Calculated properties

free-standing (111) slab of monoclinic (P21/c) HfO2 with 6 cation layers, adsorbate-free, 2 Y substituted for Hf and 1 O removed per 49 Å² cell, Y one cation layer below the outermost by r2SCAN+rVV10 (remark: this method missed its lab check) -> energy of segregation from the film centre (negative if exothermic) -0.587 eV per Y
freestanding (111)-oriented Hf0.5Zr0.5O2 thin film 6 cation layers thick, cut from the ferroelectric orthorhombic Pca2_1 phase, c polar axis, Hf and Zr ordered in alternate planes, 1×2 lateral cell, 2 pairs of OH⁻ (positive face) and H⁺ (negative face), 2 Y at Hf sites plus 1 O vacancy per 91 Å² cell, dopants in the surface cation layer of the negative face by r2SCAN+rVV10 (remark: this method missed its lab check; includes a lasting rearrangement of the host) -> energy of segregation from the film centre (negative if exothermic) -1.438 eV per Y